Simulation summary

[PBEsol] PbO2 (lead(IV) oxide) in I41/amd: formation energy = -0.86 eV/atom; vs observed: PbO2 (P42/mnm): formation enthalpy = -274 kJ/mol (298 K)
[SevenNet-l3i5 (machine-learned potential)] Ru2NiPtSi2 in P4/mmm: formation energy = -0.40 eV/atom